{"formula": "model native oxide of W: a-WO₃, 4.1 OH nm⁻²", "case": "tetrakis(dimethylamido)hafnium adsorbed on a full inhibitor layer of trimethoxy(propyl)silane (bound by Si(nPr)(OMe)3 + H* → SiC5H13O2* + CH4O; 2.0 per nm²), 1.46 nm² slab cell, gas phase at 10 Pa", "xc": "transition-state theory on r²SCAN+rVV10", "remark": "not checked against measurements; its electronic state is in doubt; may be too low, as electrons probably enter the slab's coarsely sampled conduction band; one patch of a glass that a learned potential made; the adsorbed precursor has a lower state, perhaps behind a barrier; with estimated vibrations", "log10 of the equilibrium fractional coverage by the intact molecule at 250 °C, ignoring reactions": -15.3}
{"formula": "amorphous TiO₂ with 4.1 OH/nm²", "case": "bis(ethylcyclopentadienyl)ruthenium adsorbed on a full inhibitor layer of acetylacetone (enol) (bound by Hacac + OH* → C5H7O2* + H2O; 2.0 per nm²), less one molecule per cell,, 1.46 nm² slab cell, gas phase at 10 Pa", "xc": "transition-state theory on ωB97M-V//r²SCAN+rVV10", "remark": "not checked against measurements; one patch of a glass that a learned potential made; with estimated vibrations", "log10 of the equilibrium fractional coverage by the intact molecule at 250 °C, ignoring reactions": -4.7}
{"formula": "amorphous Al₂O₃ with 7.2 OH/nm²", "case": "W(CO)6 adsorbed on a full inhibitor layer of (dimethylamino)trimethylsilane (bound by SiMe3(NMe2) + H* → SiC3H9* + C2H7N; 2.7 per nm²), 1.11 nm² slab cell, gas phase at 10 Pa", "xc": "transition-state theory on ωB97M-V//r²SCAN+rVV10", "remark": "not checked against measurements; one patch of a glass that a learned potential made; the slab has a lower form; with estimated vibrations", "log10 of the equilibrium fractional coverage by the intact molecule at 250 °C, ignoring reactions": -6.9}
{"formula": "amorphous HfO₂ with 6.7 OH/nm²", "case": "dichlorobis(cyclopentadienyl)hafnium adsorbed on a full inhibitor layer of bis(dimethylamino)dimethylsilane (bound by SiMe2(NMe2)2 + H* → SiC4H12N* + C2H7N; 1.7 per nm²), less one molecule per cell,, 1.19 nm² slab cell, gas phase at 10 Pa", "xc": "transition-state theory on optB88-vdW//r²SCAN+rVV10", "remark": "not checked against measurements; one patch of a glass that a learned potential made; with estimated vibrations", "log10 of the equilibrium fractional coverage by the intact molecule at 250 °C, ignoring reactions": -0.2}
{"formula": "a-MoO₃ surface (4.1 OH nm⁻²) representing the native oxide of molybdenum", "case": "bis(acetylacetonato)dicarbonylruthenium adsorbed, 1.46 nm² slab cell, gas phase at 10 Pa", "xc": "transition-state theory on r²SCAN+rVV10", "remark": "not checked against measurements; one patch of a glass that a learned potential made", "log10 of the equilibrium fractional coverage by the intact molecule at 250 °C, ignoring reactions": -4.5}
{"formula": "methylated amorphous SiO2 (a model of SiOCH), with 2.8 Si-CH3 and 1.4 OH per nm², carrying the product of O-H* + WF6 → O-WF5* + HF", "case": "H2 adsorbed, 1.45 nm² cell, gas at 10 Pa", "xc": "transition-state theory on ωB97M-V//r²SCAN+rVV10", "remark": "not checked against measurements; one patch of a glass that a learned potential made; the slab may have a lower form", "log10 of the equilibrium fractional coverage by the intact molecule at 250 °C, ignoring reactions": -7.1}
{"formula": "bare Ru(0001)", "case": "H2 adsorbed on a full inhibitor layer of butanal (bound by butanal → C4H7O* + ½ H2; 3.8 per nm²), 1.57 nm² cell, gas at 10 Pa", "xc": "transition-state theory on r²SCAN+rVV10", "remark": "this method missed its lab check on layers' densities and losses; includes a rearrangement of the surface; the adsorbed molecule has a nearly broken bond", "log10 of the equilibrium fractional coverage by the intact molecule at 250 °C, ignoring reactions": -7.3}
{"formula": "bare Cu(111) surface", "case": "(cyclopentadienyl)tris(dimethylamido)hafnium adsorbed on a full inhibitor layer of butanethiol (bound by BuSH → C4H9S* + ½ H2; 6.1 per nm²), 1.48 nm² slab cell, gas phase at 10 Pa", "xc": "transition-state theory on r²SCAN+rVV10", "remark": "not checked against measurements; with estimated vibrations", "log10 of the equilibrium fractional coverage by the intact molecule at 250 °C, ignoring reactions": -11.5}
{"formula": "amorphous Ta₂O₅ with 4.7 OH/nm²", "case": "bis(cyclopentadienyl)ruthenium adsorbed, 1.27 nm² slab cell, gas phase at 10 Pa", "xc": "transition-state theory on ωB97M-V//r²SCAN+rVV10", "remark": "not checked against measurements; one patch of a glass that a learned potential made; the slab has a lower form", "log10 of the equilibrium fractional coverage by the intact molecule at 250 °C, ignoring reactions": -2.2}
{"formula": "clean (001) surface of C54-TiSi₂", "case": "trichloro(cyclopentadienyl)hafnium adsorbed, 1.57 nm² slab cell, gas phase at 10 Pa", "xc": "transition-state theory on optB88-vdW//r²SCAN+rVV10", "remark": "not checked against measurements; includes a rearrangement of the surface; the slab has a lower form", "log10 of the equilibrium fractional coverage by the intact molecule at 250 °C, ignoring reactions": 0.0}
{"formula": "bare W(110) surface", "case": "WCl5 adsorbed, 1.13 nm² slab cell, gas phase at 10 Pa", "xc": "transition-state theory on rev-vdW-DF2//r²SCAN+rVV10", "remark": "this method missed its lab check on desorption; a lower, reacted state exists", "log10 of the equilibrium fractional coverage by the intact molecule at 250 °C, ignoring reactions": 0.0}
{"formula": "(0001) face of 4H-SiC with a single OH on every outermost silicon", "case": "butanethiol adsorbed, 0.98 nm² slab cell, gas phase at 10 Pa", "xc": "transition-state theory on rev-vdW-DF2//r²SCAN+rVV10", "remark": "not checked against measurements; on the hexagonally stacked one of this polytype's two terraces", "log10 of the equilibrium fractional coverage by the intact molecule at 250 °C, ignoring reactions": -9.4}
{"formula": "amorphous Si3N4 with 4.3 NH2 and 4.3 NH per nm², carrying the product of Mo(C6H6)2 → Mo(C6H6)* + C6H6", "case": "H2 adsorbed, 1.16 nm² slab cell, gas phase at 10 Pa", "xc": "transition-state theory on rev-vdW-DF2//r²SCAN+rVV10", "remark": "not checked against measurements; includes a rearrangement of the surface; one patch of a glass that a learned potential made; the adsorbed molecule has a nearly broken bond; the precursor's own reaction is doubtful; the slab has a lower form", "log10 of the equilibrium fractional coverage by the intact molecule at 250 °C, ignoring reactions": -10.1}
{"formula": "bare Mo(110) surface", "case": "bis(acetylacetonato)dioxomolybdenum adsorbed on a full inhibitor layer of bis(dimethylamino)dimethylsilane (bound by SiMe2(NMe2)2 → SiC6H17N2* + ½ H2; 2.0 per nm²), less one molecule per cell,, 1.54 nm² slab cell, gas phase at 10 Pa", "xc": "transition-state theory on optB88-vdW//r²SCAN+rVV10", "remark": "not checked against measurements; with estimated vibrations", "log10 of the equilibrium fractional coverage by the intact molecule at 250 °C, ignoring reactions": 0.0}
{"formula": "Si(100)-(2×1) with two H per dimer, one on each dimer atom", "case": "aniline adsorbed, 1.18 nm² slab cell, gas phase at 10 Pa", "xc": "transition-state theory on optB88-vdW//r²SCAN+rVV10", "remark": "not checked against measurements", "log10 of the equilibrium fractional coverage by the intact molecule at 250 °C, ignoring reactions": -8.0}
{"formula": "hydroxylated monoclinic ZrO2(-111), with 4.5 bridging OH per nm²", "case": "bis(ethylcyclopentadienyl)ruthenium adsorbed on a full inhibitor layer of butylphosphonic acid (bound by BuPO3H2 + OH* → PC4H10O3* + H2O; 4.5 per nm²), 1.33 nm² cell, gas at 10 Pa", "xc": "transition-state theory on r²SCAN+rVV10", "remark": "not checked against measurements; the reference layer relaxed to a lower form; with estimated vibrations", "log10 of the equilibrium fractional coverage by the intact molecule at 250 °C, ignoring reactions": -7.4}
{"formula": "hydroxylated wurtzite ZnO(0001) (5.6 bridging OH/nm²)", "case": "RuO4 adsorbed, 1.08 nm² slab cell, gas phase at 10 Pa", "xc": "transition-state theory on r²SCAN+rVV10", "remark": "not checked against measurements; includes a rearrangement of the surface; the polar slab has an unscreened field", "log10 of the equilibrium fractional coverage by the intact molecule at 250 °C, ignoring reactions": -2.7}
{"formula": "disordered RuO₂ layer on Ru(0001), with 3.8 OH per nm² (a model of ruthenium's native oxide)", "case": "WF6 adsorbed, 1.57 nm² slab cell, gas phase at 10 Pa", "xc": "transition-state theory on rev-vdW-DF2//r²SCAN+rVV10", "remark": "not checked against measurements; includes a rearrangement of the surface; its electronic state is in doubt; one patch of a glass that a learned potential made", "log10 of the equilibrium fractional coverage by the intact molecule at 250 °C, ignoring reactions": -6.5}